Q: What does PBEsol give for ZrPt2Ni in P4/mmm?
A: The elastic stiffness coefficient c13 is 174.5 GPa, the elastic stiffness coefficient c33 is 342.4 GPa, the elastic stiffness coefficient c44 is 122.8 GPa, the ν_VRH is 0.298, the aggregate compressional wave velocity VP is 4.989 km/s and the S-wave velocity of the polycrystalline material is 2.677 km/s.

Task: estimate the PBEsol result for Sr2Cu2ZnO2Se2 in I4/mmm.
Answer: heat of formation -1.47 eV atom⁻¹

Q: What does PBEsol give for ZnCN2 in I-42d?
A: The lowest q = 0 optical phonon frequency ν_opt (minus sign if imaginary) is 56.09 cm-1, the average lattice thermal conductivity at 300 K is 6.243 W/(m·K), the κL perpendicular to c at 300 K is 5.995 W/(m·K), the lattice thermal conductivity κL along c at 300 K is 6.741 W/(m·K) and the mean κ_lat of the monoisotopic crystal at T = 300 K is 6.333 W/(m·K).

Q: What does r2SCAN give for BaPtF in R-3m?
A: The average lattice thermal conductivity at 300 K is 6.324 W/(m·K), the κL perpendicular to c at 300 K is 8.115 W/(m·K), the lattice thermal conductivity κL along c at 300 K is 2.741 W/(m·K) and the mean κ_lat of the monoisotopic crystal at T = 300 K is 6.352 W/(m·K).

Task: estimate the HSE06 result for Al2GaB2P5 in Cm.
Answer: heat of formation -0.40 eV atom⁻¹

Task: estimate the PET-MAD-S 1.6 (machine-learned potential) result for LaTaO4 in Cmc21.
Answer: lowest q = 0 optical phonon frequency ν_opt (minus sign if imaginary) 47.28 cm-1

Task: estimate the HSE06 result for Cd4SSeTe2 in P-42m.
Answer: calculated Eg 1.33 eV

Task: estimate the PBEsol result for La2Ni8SiGe in Immm.
Answer: volume 14.1 Å³/atom